ωB97M-V/SMD//B3LYP-D4 predicts that the aqueous oxidation of the Si-Si bond of SiH(OH)-SiH2 in the ring SiH(OH)(SiH2)5 (a cluster model of amorphous silicon) by HO2⁻ (extra explicit H2O: 3, etchant: 1 mol/L, reaction type: multistep oxidation) (remark: this method missed its lab check) has a gas-phase electronic contribution to the activation free energy at 25 °C of 26.2 kJ mol⁻¹, a continuum solvation term of the activation Gibbs energy ΔG‡ at 25 °C of 4.5 kJ mol⁻¹, a ΔZPE term of the free-energy barrier ΔG‡ at 25 °C of -2.0 kJ mol⁻¹, a thermal enthalpy term in the activation free energy at 25 °C of -0.7 kJ mol⁻¹ and a −TΔS‡ at 25 °C of 3.0 kJ mol⁻¹.